Computed values

Zr8In4Cd3Ga (I4/mmm) by rMS-RPBEl -> density of states within about 0.4 eV of the Fermi level 0.723 states/eV per atom